InAg₂Au₆(010) surface (C2/m), 8.3 Å slab; HSE12s; WF: 4.65 eV
ScYCS(112̄0) surface (P6₃mc), 7.1 Å slab; hybrid DFT (HSE06); specific surface energy: 1.49 J/m²
HfScP₂ (I4₁/amd); optB86b-vdW (remark: doubtful: it includes the strain energy of another functional's geometry); ΔEf: -1.47 eV per atom
AlN (R3m), P substituting for N (site 2 of 5), 1 in 35; PET-OMat-S (machine-learned potential); energy of substitution: 3.99 eV
In₂ScNaCl₆ (R3), neutral Sc on the In site (site 1 of 2), 30-atom host supercell; DFT (r2SCAN) (remark: doubtful: the cells may be in different spin or electronic states, so their differences needn't come from the stated change); total magnetization of the cell: 0.000 μB; largest on-site spin moment: 0.483 μB
AgPd₃ (Cmmm), neutral N interstitial defect, Ag-rich environment, 32 atoms per supercell; DFT (r2SCAN); energy of formation: 1.29 eV
Nb5V (C2/m), (110) surface, 6.1 Å film; HISS+SOC; calculated energy gap: 0.00 eV
PtIr₂Ge₄(001) surface (C2/m), 16.9 Å slab; DFT (PBEsol); DOS near EF (about ±0.2 eV): 0.442 states/eV per atom
Zr₅Hf₃N₈ (R3̄m), Ti substituting for Zr (site 3 of 3), sublattice concentration 1/10; HSEsol; DOS near EF (about ±0.4 eV): 0.272 states/eV per atom
Li3YAs2 (P-3m1), (11-20) surface, 12.6 Å film; hybrid DFT (HSE06); calculated direct gap Eg,dir: 1.645 eV
TiMo2Ge6 (C222), Al substituting for Ge (next to 5 Ge, 2 Mo and 3 Ti), 1 in 24; DFT (r2SCAN); DOS near EF (about ±0.4 eV): 0.371 states/eV per atom
Na₂RbSbO₄ (I222); LAK; calculated energy gap: 3.36 eV